DFT results

## Si(100)-(2×1), with one NH2 and one H on each dimer, and every NH2 on the same side of the row, band of the Si-H stretch of SiH bonded to three Si (4 modes per cell), 1.2 nm² cell
rev-vdW-DF2 results
intensity-weighted band center in the harmonic approximation: 2051 cm-1

## monoclinic HfO2 (P21/c), Si on Hf's site next to a vacancy of O, charge +2, at a 3-fold site of O and a 4-fold site of O, C1 symmetry, local vibrational mode: the 2nd highest of 2
PBEsol at r²SCAN's lattice results
remark: its lab check passed, but had no case like this; may lie within the host's longitudinal optical band
harmonic frequency ω: 812 cm-1

## a-Al2O3 with 7.2 surface OH sites per nm², band of the bend of OH bonded to three Al (the lower in wavenumber of 2 such; one mode per cell), A_cell = 1.1 nm²
r²SCAN+rVV10 results
remark: such values missed their lab check in r2SCAN+rVV10; one small patch, and a learned potential made the glass
harmonic frequency ω: 1126 cm-1

## hydroxylated α-cristobalite SiO2(101) (single silanols, 4.9 OH/nm²), band of the bend of OH bonded to Hf and Si (one mode per cell) at the reacting site after the step O-H* + HfBr4 → O-HfBr3* + HBr, A_cell = 1.6 nm²
rev-vdW-DF2 results
remark: such values missed their lab check in r2SCAN+rVV10; the product may have lower forms
harmonic frequency ω: 1129 cm-1

## β-Si3N4(0001) covered with NH2 (6.0 nm⁻²) and NH (6.0 nm⁻²), gain peak (mostly the N-H stretch of weakly hydrogen-bonded NH2 bonded to Hf and Si; the lower in wavenumber of 2 such) in the infrared difference spectrum (after less before, reacting groups only, field normal to the surface, 20 cm-1 line width) of the step N-HfCl3* + NH3 → N-HfCl2(NH2)* + HCl (earlier: HfCl4 binds at N-H and loses Cl as HCl), A_cell = 1.5 nm²
r²SCAN+rVV10 results
remark: such values missed their lab check in r2SCAN+rVV10; the product may have lower forms
harmonic frequency ω: 3364 cm-1

## GaN(10-10), with one NH2 on each top Ga and one H on each top N, band of the symmetric N-H stretch of weakly hydrogen-bonded NH2 bonded to Ga (6 modes per cell), 1.0 nm² cell
r²SCAN+rVV10 results
intensity-weighted band center in the harmonic approximation: 3390 cm-1
harmonic frequency of the deuterated isotopologue (D replacing H): 2456 cm-1

## 4H-SiC, interstitial C paired with interstitial C (C_{i}–C_{i}), 4H polytype, charge 0, Cs symmetry, local vibrational mode: the highest of 7, shared by the defect's C and C
RPBE at r²SCAN's lattice results
harmonic frequency ω: 1577 cm-1